B3PW91 predicts that tungsten oxytetrabromide (space group I4) (-2.25% equibiaxial strain in (001)) has a calculated band gap of 2.07 eV.
r2SCAN+SOC predicts that Y5N (space group R-3m) (under uniaxial strain of -2.25% in the [1-100] direction) has a calculated band gap of 0.00 eV.
HSE06 gives Ac2ZnO4 (space group I4/mmm) (-0.5% equibiaxial strain in (001)) a calculated band gap of 2.31 eV.
r2SCAN gives InNiZrLi (space group P-43m) a calculated band gap of 0.00 eV.
PBE0 predicts that ScInAl2N4 (space group P3m1) (-3% uniaxial strain along [0001], other dimensions held) has a calculated band gap of 3.80 eV.
GFN1-xTB (tight binding) predicts that Ge5Si5C4 (space group R3m) (P = 8 GPa) has a calculated band gap of 0.00 eV.
HSE06 gives Zn2PbO3 (space group Immm) (P = 5 GPa) a calculated band gap of 2.76 eV.
PBEsol+D3 gives Al2Se3S2 (space group Cm) a calculated band gap of 1.72 eV.
HSE06 predicts that Co2TiSc (space group P4/mmm) (remark: doubtful) has a calculated band gap of 0.00 eV.
HSE06+D3(BJ) predicts that VTiHfSe6 (space group Cm) (under uniaxial strain of -1.5% in the [010] direction) has a calculated band gap of 0.00 eV.
HSEsol gives RbN3 (space group R-3m) a calculated band gap of 5.24 eV.
PBEsol+DMFT predicts that ZnCoMn2 (space group F-43m) (remark: not the ground state) has a calculated band gap of 0.00 eV.
HSE06 gives Sc2SnSe2Te2 (space group C2) (ordered C2 structure) a calculated band gap of 1.16 eV.
r2SCAN gives SnNiLuLi (space group F-43m) a calculated band gap of 0.49 eV.
PBEsol+D3(BJ) predicts that STe2 (space group Fmm2) has a calculated band gap of 0.00 eV.
HSE06 predicts that SnLa2MgO6 (space group R-3) has a calculated band gap of 5.97 eV.